Q: What does PBEsol give for NaC$_{2}$N$_{2}$Br in C2/m, #12?
A: The density is 2.344 g/cm³, the average distance from each atom to its closest neighbor is 1.543 angstrom, the unit-cell parameter a is 6.480 angstrom, the b lattice parameter is 3.955 angstrom, the lattice parameter c is 8.572 angstrom and the average distance from the Na site to its 6 nearest neighbors is 2.562 angstrom.

Task: estimate the HSE06 result for PbZn$_{3}$Te$_{2}$Se$_{2}$ in Cmm2, #35.
Answer: density 5.915 g/cm³, average distance from each atom to its closest neighbor 2.584 angstrom, unit-cell parameter a 8.356 angstrom, b lattice parameter 9.625 angstrom, lattice parameter c 5.699 angstrom and average nearest-neighbor distance around Te (CN = 3) 2.729 angstrom

Q: What does r2SCAN+D3(BJ) give for ZrTi$_{2}$S$_{3}$Se$_{3}$ in P3m1, #156?
A: The density is 4.418 g/cm³, the average distance from each atom to its closest neighbor is 2.510 angstrom, the unit-cell parameter a is 3.567 angstrom, the lattice parameter c is 17.74 angstrom and the average distance from the Ti site to its 6 nearest neighbors is 2.504 angstrom.

Task: estimate the r²SCAN result for Sb2AlNAs2 in P3m1.
Answer: density 4.974 g/cm³, average distance from each atom to its closest neighbor 2.408 angstrom, unit-cell parameter a 3.865 angstrom, lattice parameter c 11.21 angstrom and mean distance between the Sb site and its first-shell neighbors 2.346 angstrom

Task: estimate the r2SCAN+rVV10 result for Mg$_{2}$MnI$_{6}$ in C2/m, #12.
Answer: density 4.683 g/cm³, average distance from each atom to its closest neighbor 2.911 angstrom, unit-cell parameter a 18.23 angstrom, b lattice parameter 4.142 angstrom, lattice parameter c 8.381 angstrom and conventional unit cell angle β 104.2 °

Q: What does r²SCAN give for ordered Si$_{0.5}$Sn$_{0.5}$ in R$\bar{3}$m, #166?
A: The density is 4.511 g/cm³, the average distance from each atom to its closest neighbor is 2.549 angstrom, the unit-cell parameter a is 4.213 angstrom, the lattice parameter c is 42.19 angstrom and the average distance from the Sn site to its 4 nearest neighbors is 2.715 angstrom.

Task: estimate the PBEsol result for AgCaScF$_{6}$ in P3, #143.
Answer: density 4.897 g/cm³, average distance from each atom to its closest neighbor 2.214 angstrom, unit-cell parameter a 6.010 angstrom, lattice parameter c 3.327 angstrom and average distance from the Ag site to its 6 nearest neighbors 2.518 angstrom

Q: What does r²SCAN give for Sc$_{6}$YGaO$_{12}$ in R$\bar{3}$, #148?
A: The density is 4.285 g/cm³, the average distance from each atom to its closest neighbor is 2.027 angstrom, the unit-cell parameter a is 9.044 angstrom, the lattice parameter c is 10.18 angstrom, the average nearest-neighbor distance around Y (CN = 6) is 2.214 angstrom and the average nearest-neighbor distance around Ga (CN = 6) is 1.989 angstrom.

Task: estimate the r2SCAN+D3(BJ) result for BaSn2N2 in R-3m.
Answer: density 6.867 g/cm³, average distance from each atom to its closest neighbor 2.448 angstrom, unit-cell parameter a 3.582 angstrom, lattice parameter c 26.29 angstrom and average distance from the Ba site to its 6 nearest neighbors 2.782 angstrom

Q: What does r²SCAN give for V$_{2}$Os in P$\bar{3}$m1, #164?
A: The density is 12.12 g/cm³, the average distance from each atom to its closest neighbor is 2.561 angstrom, the unit-cell parameter a is 4.226 angstrom, the lattice parameter c is 5.177 angstrom and the average distance from the Os site to its 8 nearest neighbors is 2.592 angstrom.

Task: estimate the r²SCAN result for Sc$_{3}$Ni$_{6}$ZnIn$_{2}$ in Immm, #71.
Answer: density 7.458 g/cm³, average distance from each atom to its closest neighbor 2.602 angstrom, unit-cell parameter a 4.349 angstrom, b lattice parameter 6.132 angstrom, lattice parameter c 13.06 angstrom and average nearest-neighbor distance around In (CN = 8) 2.706 angstrom

Q: What does r²SCAN give for Ga$_{4}$Al$_{2}$As$_{5}$P in Cm, #8?
A: The density is 4.568 g/cm³, the average distance from each atom to its closest neighbor is 2.423 angstrom, the unit-cell parameter a is 20.64 angstrom, the b lattice parameter is 3.974 angstrom, the lattice parameter c is 6.546 angstrom and the conventional unit cell angle β is 90.00 °.

Task: estimate the r²SCAN result for CSi$_{3}$ in Cm, #8.
Answer: density 2.750 g/cm³, average distance from each atom to its closest neighbor 2.017 angstrom, unit-cell parameter a 11.35 angstrom, b lattice parameter 3.409 angstrom, lattice parameter c 6.101 angstrom and conventional unit cell angle β 99.89 °

Task: estimate the r²SCAN result for YAgS$_{2}$ in P$\bar{4}$2$_{1}$m, #113.
Answer: density 4.942 g/cm³, average distance from each atom to its closest neighbor 2.636 angstrom, unit-cell parameter a 6.545 angstrom, lattice parameter c 4.092 angstrom and average distance from the S site to its 5 nearest neighbors 2.699 angstrom

Q: What does r²SCAN give for Ba$_{2}$GeO$_{4}$ in I4/mmm, #139?
A: The density is 6.567 g/cm³, the average distance from each atom to its closest neighbor is 2.153 angstrom, the unit-cell parameter a is 3.993 angstrom, the lattice parameter c is 13.05 angstrom and the average distance from the Ge site to its 6 nearest neighbors is 1.954 angstrom.
In the lab, Ba2GeO4 (orthorhombic, Pnma) shows a density of 5.71 g/cm³.

Task: estimate the r²SCAN result for Au$_{3}$Si in Pm$\bar{3}$m, #221.
Answer: density 15.02 g/cm³, average distance from each atom to its closest neighbor 2.892 angstrom, unit-cell parameter a 4.090 angstrom and average distance from the Au site to its 12 nearest neighbors 2.892 angstrom